- tetragonal Ti2CO (110) surface (I41/amd), 9.0 Å slab: r²SCAN surface energy 2.82 J/m²
- tetragonal VIr2 (001) surface (I41/amd), 17.3 Å slab: DFT-LDA (remark: doubtful: it includes the strain energy of another functional's geometry) surface energy 3.77 J/m²
- rhombohedral PdCu2Sn4 (10-11) surface (R-3m), 3.7 Å slab: MACE-MPA-0 (machine-learned potential) surface energy 0.51 J/m²
- hexagonal Zr2MoB6 (10-10) surface (P6/mmm), 13.9 Å slab: SevenNet-0 (machine-learned potential) surface energy 2.52 J/m²